Relaxed structures from a DFT study of the aqueous equilibrium [Ga(C6H4O2)2(H2O)]⁻ + C6H4O2²⁻ ⇌ [Ga(C6H4O2)3]³⁻ + H2O; ligand, in any protonation state: catecholate

They can include metastable forms and fragments. Learned potentials proposed many of the starting structures.

A dissolved species (18 C, 1 Ga, 12 H and 6 O atoms, charge -3, singlet), relaxed in B3LYP-D4 in a continuum of water:
37
pbc="F F F"
Ga 0.014 0.016 0.028
O 1.96 -0.141 0.489
C 2.495 1.055 0.752
C 3.843 1.246 1.084
C 4.345 2.534 1.347
C 3.496 3.64 1.283
C 2.139 3.467 0.954
C 1.623 2.193 0.684
O 0.345 1.964 0.366
H 4.5 0.372 1.134
H 5.401 2.661 1.603
H 3.88 4.644 1.487
H 1.466 4.328 0.903
O -0.063 -1.92 -0.489
C 0.084 -2.077 -1.808
C 0.054 -3.323 -2.449
C 0.214 -3.42 -3.843
C 0.407 -2.267 -4.606
C 0.441 -1.008 -3.979
C 0.281 -0.891 -2.592
O 0.303 0.275 -1.939
H -0.097 -4.222 -1.843
H 0.186 -4.403 -4.324
H 0.532 -2.335 -5.69
H 0.593 -0.098 -4.568
O -1.953 0.342 -0.182
C -2.611 0.092 0.954
C -4.001 0.211 1.087
C -4.634 -0.069 2.312
C -3.876 -0.472 3.413
C -2.479 -0.599 3.297
C -1.832 -0.324 2.085
O -0.511 -0.427 1.911
H -4.587 0.527 0.218
H -5.72 0.032 2.396
H -4.361 -0.689 4.369
H -1.877 -0.914 4.154

A dissolved species (18 C, 1 Ga, 14 H and 7 O atoms, charge -3, singlet), relaxed in B3LYP-D4 in a continuum of water:
40
pbc="F F F"
Ga -0.453 0.79 0.328
O 1.509 1.053 0.665
C 2.311 0.154 1.239
C 3.305 -0.519 0.502
C 4.183 -1.431 1.102
C 4.08 -1.697 2.469
C 3.092 -1.048 3.224
C 2.21 -0.138 2.632
O 1.285 0.483 3.416
H 3.378 -0.298 -0.567
H 4.946 -1.929 0.497
H 4.758 -2.404 2.954
H 2.991 -1.245 4.295
O -0.622 2.637 -0.397
C -0.379 2.684 -1.711
C -0.398 3.869 -2.458
C -0.136 3.855 -3.84
C 0.151 2.648 -4.482
C 0.176 1.449 -3.747
C -0.083 1.443 -2.369
O -0.075 0.342 -1.618
H -0.623 4.809 -1.944
H -0.156 4.791 -4.405
H 0.356 2.629 -5.556
H 0.4 0.499 -4.242
O -2.431 0.41 0.083
C -2.691 -0.882 0.295
C -3.968 -1.447 0.168
C -4.178 -2.818 0.405
C -3.107 -3.635 0.773
C -1.819 -3.085 0.905
C -1.591 -1.723 0.672
O -0.388 -1.151 0.784
H -4.802 -0.799 -0.119
H -5.183 -3.237 0.301
H -3.264 -4.701 0.961
H -0.972 -3.716 1.194
O -0.751 1.436 2.18
H 0.501 0.876 2.882
H -1.562 1.043 2.53

A dissolved species (18 C, 1 Ga, 14 H and 7 O atoms, charge -3, singlet), relaxed in B3LYP-D4 in a continuum of water:
40
pbc="F F F"
Ga -0.01 -0.432 -0.853
O -0.851 -2.257 -0.582
C -1.822 -2.197 0.332
C -2.591 -3.303 0.722
C -3.603 -3.174 1.691
C -3.852 -1.932 2.279
C -3.091 -0.811 1.9
C -2.08 -0.921 0.937
O -1.331 0.112 0.539
H -2.389 -4.272 0.256
H -4.191 -4.05 1.979
H -4.637 -1.824 3.033
H -3.279 0.167 2.354
O 0.692 1.436 -1.083
C 0.133 2.53 -0.563
C 0.75 3.242 0.484
C 0.196 4.417 1.009
C -1.007 4.907 0.494
C -1.647 4.211 -0.542
C -1.101 3.037 -1.07
O -1.749 2.413 -2.092
H 1.694 2.851 0.875
H 0.708 4.945 1.818
H -1.452 5.823 0.891
H -2.591 4.576 -0.957
O 1.37 -0.784 0.595
C 2.51 -1.227 0.065
C 3.663 -1.502 0.815
C 4.834 -1.973 0.193
C 4.859 -2.171 -1.189
C 3.713 -1.898 -1.958
C 2.539 -1.43 -1.355
O 1.419 -1.156 -2.035
H 3.634 -1.344 1.898
H 5.721 -2.182 0.798
H 5.766 -2.536 -1.679
H 3.722 -2.05 -3.042
O -1.185 -0.068 -2.41
H -1.478 1.43 -2.205
H -1.986 -0.605 -2.342

A dissolved species with 12 outer waters (18 C, 1 Ga, 36 H and 18 O atoms, charge -3, singlet), relaxed in B3LYP-D4 in a continuum of water:
73
pbc="F F F"
Ga -0.064 -0.043 0.067
O 1.862 -0.541 0.183
C 2.618 0.499 0.559
C 3.999 0.416 0.77
C 4.723 1.541 1.202
C 4.064 2.753 1.419
C 2.681 2.856 1.195
C 1.948 1.744 0.759
O 0.627 1.768 0.524
H 4.502 -0.539 0.599
H 5.8 1.46 1.367
H 4.622 3.63 1.759
H 2.16 3.803 1.358
O -0.494 -1.899 -0.523
C -0.516 -2.008 -1.857
C -0.795 -3.202 -2.531
C -0.81 -3.239 -3.935
C -0.547 -2.081 -4.672
C -0.269 -0.875 -4.007
C -0.251 -0.826 -2.61
O -0.012 0.306 -1.914
H -0.999 -4.103 -1.946
H -1.028 -4.18 -4.448
H -0.558 -2.107 -5.764
H -0.064 0.039 -4.571
O -1.987 0.541 0.151
C -2.563 0.13 1.298
C -3.932 0.244 1.551
C -4.47 -0.227 2.761
C -3.637 -0.816 3.715
C -2.259 -0.938 3.469
C -1.71 -0.467 2.27
O -0.407 -0.563 1.966
H -4.575 0.701 0.794
H -5.543 -0.132 2.95
H -4.053 -1.186 4.656
H -1.597 -1.401 4.207
O 1.147 0.665 3.737
H 1.468 1.457 3.278
H 0.564 0.208 3.064
O -2.741 3.033 -0.639
H -1.932 3.56 -0.439
H -2.506 2.126 -0.319
O 0.698 3.974 -2.849
H -0.131 3.466 -3.029
H 1.362 3.256 -2.735
O -4.338 -2.752 -0.854
H -4.031 -1.909 -1.258
H -3.625 -2.986 -0.217
O -3.437 -0.341 -1.953
H -2.885 0.005 -1.203
H -2.788 -0.581 -2.632
O 2.425 -2.629 1.773
H 2.757 -2.129 2.551
H 2.158 -1.904 1.145
O 2.243 1.644 -2.552
H 1.432 1.118 -2.315
H 2.775 1.639 -1.74
O -2.225 -3.339 0.891
H -2.381 -2.797 1.681
H -1.548 -2.819 0.371
O -0.259 4.195 -0.191
H 0.106 4.25 -1.102
H 0.064 3.308 0.125
O -1.497 2.299 -3.052
H -0.969 1.568 -2.643
H -2.055 2.613 -2.305
O 4.69 -3.589 0.58
H 3.871 -3.235 1.014
H 5.164 -2.8 0.28
O 3.394 -0.892 3.785
H 2.581 -0.324 3.81
H 3.983 -0.419 3.174
